Compound  Symmetry  Case  Theory  Remark  Result
BaMgAu2Zn  I-4m2  -  r2SCAN  -  unit cell dimension a 4.372 angstrom; cell length c 12.51 angstrom; density ρ 8.624 g cm⁻³; mean nearest-neighbor separation 2.856 angstrom; min. internuclear distance 2.708 angstrom
orthorhombic AgMgSr  Pnma, no. 62  (100) facet, 7.7 Å thick film  HSEsol  -  workfunction 3.28 eV
rhombohedral Ga4Pt2RhBa  R-3m, no. 166  neutral Pt vacancy, 32-atom supercell  r2SCAN  -  mean radial displacement of the defect's first coordination shell (positive outward) -0.038 angstrom; largest displacement of a host atom 0.135 angstrom
cubic AuYBa2O6  Fm-3m, no. 225  substitutional N on the O site, on 1 of 24 sublattice sites  r²SCAN+D3(BJ)  -  cell spin magnetic moment 1 μ_B; largest atomic spin magnetic moment 0.682 μ_B
GaAl3As3Bi  R3m  -  GFN1-xTB (tight binding)  -  elastic constant C44 17.20 GPa; Γ-point frequency of the computational cell's topmost phonon branch 335.4 cm⁻¹; Poisson's ratio (Hill) 0.336; longitudinal sound speed in the polycrystalline material 3.941 km s⁻¹; transverse elastic wave velocity in the polycrystal 1.957 km s⁻¹; elastic-constant Debye temperature TD 221.5 K
MgBi2O6  P42/mnm  Au substituting for Bi, 1 in 8  PBEsol  -  ΔE_sub 3.67 eV
rhombohedral Al3Fe8  R-3m, no. 166  -  SevenNet-l3i5 (machine-learned potential)  without LO-TO splitting  highest phonon wavenumber at q = 0 (without LO–TO splitting) 385 cm⁻¹
tetragonal ordered Zr0.2Ti0.8  I4/m, no. 87  (101) facet, 10.5 Å thick film  PBEsol  -  workfunction 3.67 eV
PbCu2O2  I41/amd  -  PBEsol  doubtful  hole eff. mass (directional harmonic avg.) 0.941 m_0
tetragonal gadolinium tetraboride (GdB4)  P4/mbm, no. 127  substitutional C on the B site (site 3 of 3), on 1 of 32 sublattice sites  HSE06  -  near-Fermi-level density of states (DOS, window half-width ≈ 0.4 eV) 0.102 states/eV per atom; spin polarization around the Fermi energy -7.25 %; cell spin magnetic moment 56.19 μ_B; largest atomic spin magnetic moment 7.019 μ_B
TaMoS3Te  Pm  Cl substituting for S (site 1 of 6), 1 in 12  r2SCAN  doubtful: it includes the strain energy of another functional's geometry  ΔE_sub 0.61 eV
monoclinic InAg3  C2/m, no. 12  substitutional Zn on the In site, on 1 of 8 sublattice sites  r2SCAN  -  ΔE_sub 0.20 eV
rhombohedral Ta3C2  R-3m, no. 166  (11-20) facet, 7.8 Å thick film  HSE06  -  workfunction 3.47 eV
tetragonal Ni2PtFe  I4/mmm, no. 139  (100) facet, 5.5 Å thick film  BEEF-vdW  -  near-Fermi-level density of states (DOS, window half-width ≈ 0.2 eV) 1.109 states/eV per atom; spin polarization around the Fermi energy -67.16 %; largest atomic spin magnetic moment 3.094 μ_B
orthorhombic SnSrBaO4  Cmcm, no. 63  -  HSE06  -  enthalpy of mixing ΔH_mix from the I4/mmm end members Ba2SnO4 and Sr2SnO4 12.56 meV per atom
tetragonal SnAl4Ag3Ba2  P-4m2, no. 115  neutral Ba vacancy, 30-atom supercell  PBEsol  doubtful: it relaxed to a cell whose proportions differ from the given one's by over 8%  near-Fermi-level density of states (DOS, window half-width ≈ 0.4 eV) 0.544 states/eV per atom